Calculated properties

Co6Nb5Ta2(10-11) slab [R-3m], 8.4 Å thick film | GGA-PBEsol | surface energy per unit area: 3.2 J m⁻²
Mo3WNb2 [Cmmm], neutral niobium antisite on the tungsten site, relative to the pure elements, supercell of 36 atoms | PET-OMat-S (machine-learned potential) | defect formation energy: 0.0 eV
CV2 [P-3m1], silver replacing vanadium, substitution level 1/18 | PET-MAD-S 1.6 (machine-learned potential) | substitution energy: 3.8 eV
ZrHfMgSrSb4 [P-1] | AM05 (remark: doubtful) | electronic density of states near the Fermi level (within about 0.4 eV): 0.322 states/eV per atom
Al3B3P4As2 [Cm] | r²SCAN | calculated maximum gap around the Fermi energy: 0.852 eV | calculated gap between the highest occupied and lowest unoccupied levels: 0.852 eV
VCoGe [F-43m] | GW (G0W0@r²SCAN) | calculated maximum gap around the Fermi energy: 0.800 eV | calculated gap between the highest occupied and lowest unoccupied levels: 0.800 eV
MoTa4SSe9 [R3m], neutral sulfur antisite on the selenium site (site 2 of 9), cell size N_atoms = 45 | r²SCAN+D3(BJ) | electronic density of states near the Fermi level (within about 0.4 eV): 0.521 states/eV per atom
LaPb [I41/amd], (001) surface, 11.0 Å film | DFT-LDA (remark: doubtful: it includes the strain energy of another functional's geometry) | surface energy per unit area: 0.7 J m⁻²